rhombohedral Sb2Se3, atomically thin sheet, 1 layer by SevenNet-l3i5+D3(BJ) (machine-learned potential) -> cleavage energy 0.45 J m⁻²
monoclinic GaTe [C2/m], sheet, 1 layer by r2SCAN+D3(BJ) -> electron band mass 0.31 m₀
Na2CdS2 [Ibam] by DFT-PBEsol -> electron band mass 0.23 m₀
TiSnS3Se [P3m1, #156] by PBE+D3(BJ) -> lattice constant a 3.555 angstrom, unit-cell edge length c 11.68 angstrom
GeCr2SiTe6 [R3, #146], atomically thin sheet, 1 layer by DFT-r2SCAN -> VBM depth below vacuum 5.08 eV
Hf2TaC3 [P-3m1], (10-10) surface, 8.3 Å film by DFT-PBEsol -> specific surface energy 3.92 J m⁻²
ZrTiN2(1 1 0) slab [P4/mmm, #123], 6.6 Å film by DFT-PBE -> density of states within about 0.2 eV of the Fermi energy 0.433 states/eV per atom
Ga4C3 [R-3m, #166], V(C)^{×} (4-fold site), 28-atom cell by HSE06@PBE (remark: doubtful: the step to a band edge, which was taken from another method's bands, may not hold here) -> computed largest Eg near the Fermi energy 0.368 eV, computed occupied-unoccupied gap 0.165 eV
α-SnS by DFT-PBEsol -> computed band-gap energy 0.85 eV; vs expt.: band gap = 1.08 eV (orthorhombic)
GeBiAsSe4, sheet by DFT-HSE06 (remark: doubtful) -> electron affinity 4.73 eV
Ga5P2As2Sb [Cm, #8] by DFT-PBEsol -> min. internuclear distance 2.352 angstrom
Na2Li2TeSe(11-20) slab [R3m, #160], 7.1 Å film by DFT-PBE -> electron affinity 2.06 eV